Calculated properties

compound  space group  case  theory  remark  ΔEf [eV/atom]
Zn3SeTe2  #156  -  rev-vdW-DF2  doubtful: it includes the strain energy of another functional's geometry  -0.47
BaSr2Ti3O9  P-3m1  -  DFT-PBEsol  doubtful: it includes the strain energy of another functional's geometry  -3.25
NbTiS3Se  P3m1  -  PBE+D3(BJ)  -  -1.15
Sn3C2Ge  Imm2  -  r²SCAN+rVV10  doubtful: it includes the strain energy of another functional's geometry  0.62
B4Ge  #166  -  DFT-r2SCAN  -  0.33
ordered In0.5Ga1.5O3  #148  R-3 order with 50% unlike pairs  DFT-PBE  -  -1.70
CdBeV4O8  F-43m  -  DFT (LDA)  -  -2.51
CoAlTeSe  #156  -  DFT (LDA)  -  -0.21
ordered Sb2S1.5Se1.5  #6  -  DFT-r2SCAN  doubtful: it includes the strain energy of another functional's geometry  -0.30
NiCu3  Cmmm  -  DFT-r2SCAN  doubtful: it includes the strain energy of another functional's geometry  0.06
SnSi2CGe2  #156  -  DFT-r2SCAN  -  0.25
AlInCo4Fe2  #166  -  DFT-PBE  -  -0.14
Zn2HfBa  #123  -  DFT-r2SCAN  -  -0.07
AlLaSe3  #167  -  PET-MAD-S 1.6 (machine-learned potential)  -  -1.57
BaSnZr2O6  I-42m  -  DFT-PBE  -  -2.82
LaFe3O6  P3m1  -  DFT-PBEsol  not the ground state  -1.39